Simulation summary

* In2BPAs2 (Imm2): PBEsol transverse speed of sound in a polycrystal 2.429 km/s, elastic Debye temperature 290.1 K
* AgInTe2 (P3m1, No. 156), (11-20) surface, 4.6 Å film: LDA electron affinity 3.96 eV
* Cu4Pt3 (R3m, No. 160): PBEsol density of states within about 0.2 eV of the Fermi level 0.501 states/eV per atom
* As2BaHfO8 (C2/m, No. 12): HSE06 mean distance from As to its 4 nearest neighbours 1.686 Å
* Nb6PdW (I4/mmm, No. 139), (100) surface, 6.9 Å film: r²SCAN mean distance to the nearest neighbour 2.742 Å, distance between the film's outermost nuclei 4.696 Å, shortest distance between two atoms 2.691 Å
* Pt8Ti (I4/mmm, No. 139), Lu_Pt center (next to 10 Pt and 2 Ti), 1 in 24: r2SCAN+SOC (remark: doubtful: it includes the strain energy of another functional's geometry) substitution energy -2.66 eV
* Ca2CdI6 (P-31m, No. 162): LDA (remark: doubtful) mean electron effective mass 0.41 m_e
* NiPdSi2 (P21/m, No. 11): SevenNet-0 (machine-learned potential) elastic Debye temperature 325.3 K
* I3InMn, thin film exposing the (110) face, about 8 Å thick (on the ordered crystal's own axes), with Cl for the outermost I: LDA largest spin moment on one atom 4.193 μB
* Cl6Li2Os (R-3, No. 148), Ni_Li center, 1 in 8: HSE06 net spin moment of the cell 9 μB, largest spin moment on one atom 1.647 μB
* AsTi3 (I-4, No. 82), Nb_Ti center (next to 2 As and 10 Ti), 1 in 24: HISS density of states within about 0.4 eV of the Fermi level 0.453 states/eV per atom
* LuPb2 (I4/mmm, No. 139), (101) surface, 14.5 Å film: PET-MAD-S 1.6 (machine-learned potential) surface energy 0.60 J/m2